First-principles data

According to VASP (PBE), the Pd film deposited at 10 ML/s on the Rh(100) substrate held at 570 K has a terrace diffusion barrier E<sub>d</sub> of 0.694 eV, a log₁₀(N<sub>isl</sub>/cm⁻²) of 12.30, an uncovered seed fraction at 1 ML of 6.09 % and a fraction of atoms incorporated into the seed layer by exchange of 0.0 %.

At the VASP (PBE) level, Rh on Rh(100), at 530 K and 0.05 ML/s shows a terrace diffusion barrier E<sub>d</sub> of 0.800 eV, a migration barrier over a descending step of 1.03 eV, a log₁₀(N<sub>isl</sub>/cm⁻²) of 12.39, an uncovered seed fraction at 1 ML of 30.9 % and a fraction of atoms incorporated into the seed layer by exchange of 0.0 %.

At the DFT-PBE level, the Au/Pd(100) system at a strain of −2%, a growth temperature of 330 K and a deposition flux of 0.3 monolayers/s shows a terrace diffusion barrier E<sub>d</sub> of 0.553 eV and a migration barrier over a descending step of 0.483 eV.

At the DFT-PBE level, Ag/Ag(100) at +2% strain, 240 K and 0.05 ML/s shows a terrace diffusion barrier E<sub>d</sub> of 0.469 eV and a migration barrier over a descending step of 0.453 eV.

According to VASP (PBE), Cu on Pd(100), at 350 K and 0.001 ML/s has a terrace diffusion barrier E<sub>d</sub> of 0.666 eV, a migration barrier over a descending step of 0.515 eV, a log₁₀(N<sub>isl</sub>/cm⁻²) of 12.29, an uncovered seed fraction at 1 ML of 0.906 % and a fraction of atoms incorporated into the seed layer by exchange of 0.4 %.

According to VASP (PBE), Cu on Cu(100) at +2% strain, at 365 K and 0.02 ML/s has a terrace diffusion barrier E<sub>d</sub> of 0.575 eV, a migration barrier over a descending step of 0.671 eV, a log₁₀(N<sub>isl</sub>/cm⁻²) of 12.23, an uncovered seed fraction at 1 ML of 19.0 % and a fraction of atoms incorporated into the seed layer by exchange of 0.0 %.